First-principles data

## CoNiB2 [#26]
rev-vdW-DF2 results
remark: doubtful: it includes the strain energy of another functional's geometry
energy of mixing from CoB and NiB in the Pnma structure: 11.24 meV/atom